Simulation summary

We ran hybrid DFT (HSE06) on rhombohedral TaGaF₆ (R-3) and found that its theoretical band-gap energy is 5.76 eV.
When OsRh31Ge16 (Pm) is calculated with DFT (r2SCAN), the magnetic moment per atom is 0.00 μB per atom.
When trigonal ordered MoSe₀.₅S₁.₅ (P3m1) is calculated with r²SCAN+rVV10, the shear elastic modulus is 39 GPa and the elastic modulus is 94 GPa.
We ran DFT (r2SCAN) on trigonal Cr₃C₆Te₄ (P-3m1) and found that its incompressibility is 50 GPa.